Calculated properties

Task: estimate the MACE-MPA-0 (machine-learned potential) result for Mg3MnTe4 (space group P-4m2) (+0.75% biaxial strain in the (001) plane).
Answer: energy relative to the unstrained cell 0.441 meV/atom and mean in-plane stress, positive in tension 0.275 GPa

Task: estimate the SevenNet-l3i5 (machine-learned potential) result for CuSn2ZnO4 (space group P4/nmm) (remark: doubtful: it includes the strain energy of another functional's geometry).
Answer: energy of formation -1.01 eV/atom